According to DFT (r2SCAN), NaCl-type HgPo has a formation energy per atom of 0.02 eV atom⁻¹. At the DFT (r2SCAN) level, Mn6Co5Ge [Cmmm] shows a formation energy per atom of -0.19 eV atom⁻¹. According to hybrid DFT (HSE06), wurtzite GaP [P6_3mc] has a formation energy per atom of -0.51 eV atom⁻¹. As measured, GaP (zincblende, F-43m) has a formation enthalpy of -100.2 kJ/mol (298 K). At the r²SCAN0 level, Sc3AlO6 [R-3] shows a formation energy per atom of -3.81 eV atom⁻¹. According to DFT (r2SCAN), Hf5Bi4 [P6_3/mcm] has a formation energy per atom of -0.10 eV atom⁻¹. According to r²SCAN+rVV10, ZnAl2GeN4 [Pmn2_1] has a formation energy per atom of -1.04 eV atom⁻¹. At the r²SCANh level, K3B6O10Cl [R3m] shows a formation energy per atom of -2.58 eV atom⁻¹. According to DFT (r2SCAN), Ca4IrO6 [R-3c] has a formation energy per atom of -2.61 eV atom⁻¹. According to DFT (r2SCAN), CaGe2O5 [Cmce] has a formation energy per atom of -2.19 eV atom⁻¹. According to r²SCAN+rVV10, gamma-Li3PS4 has a formation energy per atom of -1.08 eV atom⁻¹. At the DFT (r2SCAN) level, Ta3S4 [P63/m] shows a formation energy per atom of -1.15 eV atom⁻¹. According to DFT (r2SCAN), KNi2Ga9 [P-62m] has a formation energy per atom of -0.24 eV atom⁻¹. At the r²SCAN+rVV10 level, Sc4IrIn3 [P4/mmm] shows a formation energy per atom of -0.70 eV atom⁻¹. At the DFT (r2SCAN) level, NbMo3 [Fm-3m] shows a formation energy per atom of -0.09 eV atom⁻¹. At the DFT (r2SCAN) level, Sc3PtAl3Ge2 [P-62m] shows a formation energy per atom of -0.95 eV atom⁻¹. According to DFT (r2SCAN), Bi2O2S [Pnnm] has a formation energy per atom of -1.04 eV atom⁻¹.